| Compound | System | Functional | Remark | Nuclear quadrupole coupling constant C_Q of ²H [MHz] | ηQ |
|---|---|---|---|---|---|
| InGaZnO4 in a low-density amorphous state at 5.24 g/cm³ | H atom (of a hydroxyl; nearest O at 0.969 and 2.25 Å; its O has In at 2.18 Å (which has 3 O), In at 2.38 Å (6 O), In at 2.42 Å (5 O)) at interstitial H (charge -1; as a hydroxyl; nearest metals Ga at 2.6 Å, In at 2.7 Å, In at 2.7 Å, In at 2.9 Å and Zn at 3.0 Å) | r²SCAN | such values missed their lab check, which had only other elements; a learned potential made the glass; metals trap two of the electrons, and in HSE06 such forms are almost never as stable as charge +1; includes a lasting rearrangement of the glass | 0.289 | 0.04 |